First-principles data

Task: estimate the transition-state theory on r2SCAN+rVV10 result for the reaction C (second layer) + Si (top layer) → C (top layer) + Si (second layer) (direct exchange between the top two layers; the two bonded atoms swap places directly, with no adatom or vacancy to help) on H-covered Si(001)-2×1, strained by +1.5% in its plane (in-plane supercell area 2.44 nm²) (remark: not checked against measurements).
Answer: log10 of the rate constant of crossing the barrier in s⁻¹ (400 °C) -8.3, log10 of the rate constant of crossing the barrier in s⁻¹ (600 °C) -3.3, log10 of the rate constant of crossing the barrier in s⁻¹ (800 °C) -0.1 and log10 of the rate constant of crossing the barrier in s⁻¹ (1000 °C) 2.0

Task: estimate the r2SCAN+rVV10//rev-vdW-DF2 result for CH$_{2}$CHCCH$_{2}$(a) → CH$_{2}$CCHCH(a) + H(a) on the Rh(111) facet (remark: the same calculation in rev-vdW-DF2 missed its lab check; the slab's lower magnetic state isn't used).
Answer: activation barrier from the adsorbed reactant 0.38 eV

Task: estimate the r2SCAN on r2SCAN+rVV10 geometries result for a C atom (in C3H9AlN; bonded to 3 H and N; one of 3 alike) of reacted AlH3(NMe3) (split into C3H11AlN (on O and Ru) and H (on Ru)) on Ru(0001) with a quarter monolayer of atomic oxygen adsorbed at hcp hollows in a (2×2) arrangement (adsorbed at an areal density of 0.99/nm²) (remark: other products may be lower; the hole is probably overscreened in this small cell).
Answer: Bader charge of C (with the core hole, counting its charge) -0.82 e and adsorbate's gain of Bader electrons with the core hole (which overstates the charge transfer) 0.46

Task: estimate the r2SCAN+rVV10 result for HfCl4 adsorbed on a full inhibitor layer of isopropanol (bound by iPrOH → C3H7O* + ½ H2; 4.0 per nm²), less one molecule per cell, on bare W(110) (1.48 nm² cell).
Answer: shortest distance from the molecule's Hf to an inhibitor's H 3.06 Å, height of the precursor's Hf above the undisturbed layer's top heavy atom 3.0 Å and net Bader charge of the adsorbed molecule -0.02 e

Q: What does rev-vdW-DF2//r2SCAN+rVV10 give for the reaction N-H* + Hf(MeCp)2Me2 → N-Hf(MeCp)Me2* + MeCpH (Hf(MeCp)2Me2 = dimethylbis(methylcyclopentadienyl)hafnium) on (3 NH$_{2}$ + 1 NH$_{3}$) per 4 top Al atoms on AlN(0001) (in-plane cell area 1.00 nm²) (remark: r2SCAN+rVV10 missed its lab check on barriers; a higher saddle may lie on the way; a lower path may exist; crowded by its periodic images; the polar slab has an unscreened field)?
A: The activation barrier (from the adsorbed state) is 2.63 eV and the transition-state energy (relative to the separated reactants) is 1.98 eV.

Task: estimate the HISS result for interstitial H near the a-SiO$_{2}$/a-InGaZnO$_{4}$ interface (model 2) (1.5 Å into the amorphous SiO2 from interface 1, bonded to 1 O at charge +1, bonded to 1 O at charge -1, Fermi level at the VBM of amorphous InGaZnO4, against H2 molecules) (remark: one site in one model; includes a wider rearrangement of the stack; the H stays a proton, with its electrons on the stack's own atoms; not checked against measurements).
Answer: formation energy (charge -1) 4.33 eV

Q: What does BEEF-vdW on rescaled rev-vdW-DF2 geometries give for Ge in place of one Si atom 1.9 Å below the Si-terminated NbSi2(10-12) surface (remark: the same calculation in rev-vdW-DF2 missed its lab check on pure metals)?
A: The substitution energy (Ge taken from solid Ge, Si returned to solid Si) is 0.56 eV and the segregation energy (from the like site 4.1 Å deep, negative if this site is favored) is 0.07 eV.

Q: What does a mean-field microkinetic model on r2SCAN+rVV10//rev-vdW-DF2 (worse than guessing on published processes) give for thermal ALD of TiAl on Al-terminated γ-TiAl(110) from Ti(N(CH3)2)2Cl2, then Al(CH3)3 (doses: 10 Pa for 2 s then 100 Pa for 10 s, with 5 s purges) (remark: this model missed its lab check; growth from the precursor alone may be false; the model has no sink for the precursor's carbon, so any that stays limits growth; saturation is unsure, as dense layers rebuild the surface; the slab's lower magnetic state isn't used; no growth of TiAl, with solid C favoured; that may be false, as this functional puts deposition too far uphill; not yet steady)?
A: The net Al growth per cycle (300 °C) is 0.15 atoms/nm² and the net Ti growth per cycle (300 °C) is 0.00 atoms/nm².

Q: What does r2SCAN ΔSCF give for an O atom (neighbours Ga at 1.83 Å (which has 3 O), Zn at 2.04 Å (4 O), Zn at 2.12 Å (4 O), Zn at 2.21 Å (3 O); 2.49 Å from the defect) at an O vacancy (charge 0; the missing O was bonded to 1 Ga and 3 Zn; nearest metals Zn at 1.4 Å, Zn at 1.6 Å, Zn at 2.0 Å, Ga at 2.5 Å and Zn at 2.9 Å) in amorphous phase of In-Ga-Zn-O with 1:3:6 cation stoichiometry (remark: not checked against measurements; a learned potential made the glass)?
A: The core-level O 1s binding-energy shift (relative to its element's mean in the defect-free film) is 0.33 eV.

Q: What does HSE06 give for interstitial F in InGaZnO4 (P2/m) (with its cations ordered, net spin 3 μB at charge +2 and 2 μB at charge +1, in a metastable form at charge +1) (remark: the same atoms are lower as another defect)?
A: The mass-weighted displacement ΔQ between the charge states (+2/+1) is 3.45 amu^½ Å and the largest displacement of an atom between the charge states (+2/+1) is 0.22 Å.

Q: What does ωB97M-V without VV10//ωB97X-D3(BJ) give for gaseous Mg(OH)(OMe) (name: hydroxo(methoxo)magnesium)?
A: The dipole moment is 0.53 D.

Task: estimate the rev-vdW-DF2 result for gaseous In(C9H11F6N2O)(Me)2 (C9H11F6N2O has SMILES CN(C)CCN=C(C=C([O-])C(F)(F)F)C(F)(F)F) (from the crystal with space group P21/c, 4 formula units per primitive cell, an ordered model of a disordered crystal).
Answer: dipole moment 7.71 D, lowest harmonic wavenumber 18 cm-1, mean In-O bond length 2.292 Å, mean In-N bond length 2.438 Å and mean In-C bond length 2.164 Å

Q: What does r2SCAN-D4//ωB97X-D3(BJ) give for the gas-phase ion-pair formation e⁻ + Mg(OH)(OMe) → Mg(OMe)⁺ + OH⁻ + e⁻ (remark: not checked against measurements)?
A: The thermochemical threshold energy at 0 K is 10.27 eV.

Task: estimate the r²SCAN result for the Σ3 (110) twist grain boundary in rock-salt TiN (remark: not checked against measurements).
Answer: work of separation 3.19 J/m²

Q: What does r²SCAN give for $\mathrm{Ca_{Al}}$ in alpha-aluminum(III) oxide (R$\bar{3}$c) (charge-state-specific ground-state geometry) (remark: not checked against measurements)?
A: The transition level above valence band (+1/0) is 0.09 eV, the pressure coefficient of the transition level's height above the valence band (+1/0) is -4 meV/GPa and the pressure coefficient of the transition level's depth below the conduction band (+1/0) is 53 meV/GPa.

Q: What does HSE06 (partly with r2SCAN force constants) + T-matrix and Boltzmann transport give for $\mathrm{Mg_{i}}$ in cubic boron monoarsenide (F$\bar{4}$3m) (q = +2, no scattering by free electrons or holes) (remark: the same calculation in r2SCAN missed its lab check on dopants that give free carriers; from a small supercell, whose images affect the defect strongly)?
A: The lattice thermal conductivity at 300 K (1e17 defects/cm³) is 1580 W/(m K), the lattice thermal conductivity at 300 K (1e18 defects/cm³) is 1280 W/(m K), the lattice thermal conductivity at 300 K (1e19 defects/cm³) is 562 W/(m K), the lattice thermal conductivity at 300 K (1e20 defects/cm³) is 183 W/(m K) and the lattice thermal conductivity at 300 K (1e21 defects/cm³) is 78.3 W/(m K).